r2SCAN+rVV10 predicts that C6H9ClCuN2O4 (P-1, triclinic) has a mh* along a of 1.4 mₑ.
DFT-r2SCAN gives Cu6TaVSe8 (P-4m2, tetragonal) a valence-band hole effective mass within the ab plane of 0.82 mₑ and a hole effective mass along [001] of 0.76 mₑ.
r2SCAN+rVV10 predicts that Cs3TlSe3 (C2/m) has an effective mass of holes in a direction inclined at 3° to [101] of 1.8 mₑ, a b-axis hole mass mh,b of 6.3 mₑ and an effective mass of holes in a direction inclined at 10° to [10−1] of 6.5 mₑ.
r2SCAN+U gives KMnCr2O8 (P-1, triclinic) an effective mass of holes in a direction inclined at 6° to [1−10] of 3.1 mₑ, an effective hole mass along a direction tilted 6° from the normal to the a–b plane of 10 mₑ and an effective mass of holes in a direction inclined at 9° to [110] of 23 mₑ.
DFT-r2SCAN predicts that BaSbF6 (C2/m, monoclinic) has a b-axis hole mass mh,b of 22 mₑ, a mh* (2° from a) of 22 mₑ and an effective hole mass along a direction tilted 2° from the normal to the a–b plane of 24 mₑ.
r2SCAN+U predicts that Li4MnGeO6 (C2, monoclinic) has an effective mass of holes in a direction inclined at 6° to [101] of 2.0 mₑ, a b-axis hole mass mh,b of 4.0 mₑ and an effective mass of holes in a direction inclined at 7° to [10−1] of 11 mₑ.
r2SCAN+rVV10 gives RbHoCdBr6 (P-31c, trigonal) a valence-band hole effective mass within the ab plane of 4.8 mₑ and a hole effective mass along [001] of 27 mₑ.
DFT-r2SCAN predicts that Cs2AgF4 (Cmce, orthorhombic) has a b-axis hole mass mh,b of 0.89 mₑ and a hole effective mass along [001] of 0.89 mₑ.